Within r²SCAN+D3(BJ), a Se-for-As substitution (site 1 of 3) in In6NP2As3 (space group P1) (substituted fraction x = 1/12) (remark: doubtful) is found to have a substitutional energy of -0.78 eV. FePtNi (001) (space group C2) (t_film = 10.6 Å) was studied in GGA-PBEsol, where its magnetization M equals 1.28 μ_B/atom. Within GGA-PBEsol, ZnHgSSe (space group Cc) is found to have an enthalpy of formation of -0.45 eV per atom. FePt3Ni12 (space group I4/mmm) was studied in r²SCAN, where its DOS within ~0.4 eV of EF equals 0.952 states/eV per atom, its spin polarisation in the vicinity of the Fermi level equals -67.70 % and its maximum local spin moment equals 3.262 Bohr magnetons. Within r²SCAN, Ti2O3 (space group Immm) is found to have a DOS within ~0.4 eV of EF of 0.500 states/eV per atom. The (010) surface of LaYFe2CGe2 (space group Cm) (8.0 Å film) was studied in PET-OMat-S (machine-learned potential), where its γ_surf equals 1.62 J m⁻². D03 Ta3W (110) (t_film = 6.9 Å) was studied in r²SCAN, where its computed bandgap energy equals 0.00 eV. Within BEEF-vdW, neutral Ta on the Nb site in Hf2TaNbC4 (space group R-3m) (32-atom supercell, referenced to the pure elements) (remark: doubtful: it includes the strain energy of another functional's geometry) is found to have a defect formation energy of -0.17 eV.